| Formula | Method | Result |
|---|---|---|
| the insertion of BF into H3Si-SiH3 | OrbMol (a learned potential, on PBE0 structures) | reaction energy -140.24 kJ/mol; singlet-triplet gap of the attacker 262.59 kJ/mol |
| P(OH) + H₃Si–OH insertion reaction | CCSD(T) (PySCF, jul-cc-pV(D+d)Z) | reaction energy -187.91 kJ/mol |
| BF + H₃C–SiH₂F insertion reaction | CCSD(T) (PySCF, basis: jun-cc-pV(T+d)Z) | reaction energy -161.29 kJ/mol; singlet-triplet gap of the attacker 346.16 kJ/mol |